DFT results

According to r2SCAN, from the Fermi surface, Nb4NiP (space group P4/mcc) has a mean plasma frequency of 2.95 eV.